Simulation summary

At the DFT (r2SCAN) level, Y2Ta4Al3N3 (space group C2/c) shows a density of states at the Fermi energy including spin-orbit interaction of 0.41 per eV per atom and a spin-orbit-corrected cohesive energy E_coh of 6.22 eV per atom.
According to DFT (r2SCAN), Ag1 Cs1 O8 Ru2 (space group #148) has an Ag-4d N(E_F) per eV per Ag atom of 0.14, a Ru-4d N(E_F) per eV per Ru atom of 1.00 and an O-2p N(E_F) per eV per O atom of 0.40.
According to DFT (r2SCAN), Mo1 N6 Zr5 (space group #12) has a stiffness matrix element C11 of 458 GPa, a stiffness matrix element C12 of 170 GPa, a stiffness matrix element C13 of 194 GPa, a stiffness matrix element C22 of 432 GPa, a stiffness matrix element C23 of 198 GPa and a stiffness matrix element C33 of 419 GPa.
According to r2SCAN+rVV10, ammonium aluminum carbonate hydroxide (space group #62) has a mean atoms-in-molecules (AIM) charge on N of -1.23 e, a mean atoms-in-molecules (AIM) charge on H of 0.55 e, a mean atoms-in-molecules (AIM) charge on Al of 2.60 e, a mean atoms-in-molecules (AIM) charge on C of 2.37 e and a mean atoms-in-molecules (AIM) charge on O of -1.41 e.